DFT results

Task: estimate the r2SCAN+rVV10 result for a substrate-free Hf0.5Zr0.5O2 film 8 cation layers thick, cut parallel to the (-101) plane of the monoclinic P21/c crystal (alternating Hf and Zr planes, 3 NH3 adsorbed per 35 Å² cell on each surface) (remark: not checked against measurements).
Answer: surface formation energy (mean of both faces, relative to the crystal and free NH3 at 0 K) 0.32 J/m², ΔE vs. bulk m-phase (P21/c) and free NH3 at 0 K 88.6 meV per cation and energy of adsorption on the initially bare film, per NH3 (negative when energetically favoured) -1.022 eV

Task: estimate the r2SCAN+rVV10 result for an antipolar o-ZrO2 (100) film (Pbca, freestanding, 6 cation layers thick) (1 O removed from each face of the 27 Å² slab cell with 2 Cl added for each one, indexed using cell edges of 10.1, 5.3 and 5.1 Å) (remark: not checked against measurements).
Answer: surface formation energy (mean of both faces, relative to the crystal and free HCl and H2O at 0 K) 1.10 J/m², energy with respect to the bulk monoclinic (P21/c) phase and isolated HCl and H2O molecules at 0 K 327.1 meV per cation, parent-crystal ΔE vs. bulk monoclinic (P21/c) 21.0 meV per cation, E_sub per substitution of 2 Cl for one O on the pristine slab, using HCl and producing H2O (negative when energetically favoured) -1.701 eV, absolute electrostatic potential energy difference between the vacuum regions on either side of the slab 0.00 eV and change in ionization potential relative to the bare film (from the bulk VBM, averaged over both surfaces) 1.26 eV

Q: What does LDA on r2SCAN+rVV10 geometries give for an antipolar o-HfO2 (100) film (Pbca, freestanding, 6 cation layers thick) (indexing cell 10.0 Å × 5.2 Å × 5.0 Å, H2O uptake of 2 per 26 Å² per side) (remark: the same calculation in r2SCAN+rVV10 missed its lab check)?
A: The surface formation energy (mean of both faces, relative to the crystal and free H2O at 0 K) is -0.45 J/m² and the energy of adsorption on the initially bare film, per H2O (negative when energetically favoured) is -2.149 eV.

Task: estimate the r2SCAN+rVV10 result for a free-standing slab model of the anatase (I41/amd) TiO2 (112) surface containing 6 cation layers (after adsorption of 1 NH3 per 29 Å² on each of the two surfaces) (remark: not checked against measurements).
Answer: surface formation energy (mean of both faces, relative to the crystal and free NH3 at 0 K) 0.39 J/m²